ZrHfO in P3m1, trigonal / HISS+SOC / calculated band gap 0.00 eV
Ga3AlNAs3 in Pm, neutral Al-on-Ga antisite (site 3 of 3), 32-atom cell, from the pure elements / SevenNet-l3i5 (machine-learned potential) / defect formation energy -0.79 eV
Mo2VTi2 in R-3m, rhombohedral / r²SCAN / density of states within about 0.2 eV of the Fermi level 1.234 states/eV per atom
Sn3Pd12Nb in P4/mmm, tetragonal, Sb on the Sn site (SbSn) (site 2 of 2), sublattice concentration 1/6 / HSE06 (remark: doubtful: it includes the strain energy of another functional's geometry) / substitution energy 0.61 eV
MgPbS2 in C2/m, (100) surface, 14.0 Å film / mBEEF (remark: doubtful: it includes the strain energy of another functional's geometry) / surface energy 0.14 J/m²
FeCoPd2 in I4/mmm, neutral Co-on-Fe antisite, 32-atom cell / r²SCAN / mean outward shift of the defect site's first shell of neighbours -0.005 Å / largest shift of a host atom 0.009 Å
pentatitanium trisilicide in P63/mcm, hexagonal, Na on the Si site (NaSi), sublattice concentration 1/12 / GGA-PBEsol / density of states within about 0.4 eV of the Fermi level 0.816 states/eV per atom
Mo2Se3Te, neutral antisite Se on the Te sublattice (SeTe) in a sheet, 36-atom host supercell, chemical potentials taken from the elemental phases / HSE06 / defect formation energy -0.72 eV
Mg2ZrAu2Ga2 in C2/m / r²SCAN / reflectance at 589 nm 42.75 % / refractive index at 589 nm 3.098 / extinction coefficient at 589 nm 2.203 / extinction coefficient at 193 nm 2.011
In7Au2Sr3 in C2/m, monoclinic / GGA-PBEsol / energy of formation -0.44 eV per atom
NaMnCl3 in R-3 / WC / largest spin moment on one atom 4.361 μB
In2PdSr2, film with its surfaces parallel to the (001) planes, ~11 Å thick, indexed on the ordered crystal's axes / TASK / density of states within about 0.2 eV of the Fermi level 0.672 states/eV per atom
La2W3O12 in C2/c, Fe substituting for W (4-fold site), 1 in 6 / GGA-PBEsol / net spin moment of the cell 2 μB / largest spin moment on one atom 1.206 μB
SnHgS in P3m1, trigonal / PET-OMAD-S (machine-learned potential) / energy of formation -0.25 eV per atom
V2Mo2S5Se3 in Pm, monoclinic, Sb on the vanadium site (Sb(V)) (next to 1 S and 5 Se), sublattice concentration 1/4 / r2SCAN+D3(BJ) / lattice constant a 5.751 Å / lattice constant b 3.261 Å / lattice constant c 12.33 Å / mean distance from the doped site to its 6 nearest neighbours 2.643 Å / change in volume per atom 4.901 %
PbLa2I2 in P-3m1, trigonal, Y on the La site (YLa), sublattice concentration 1/14 / rVV10 / substitution energy 0.33 eV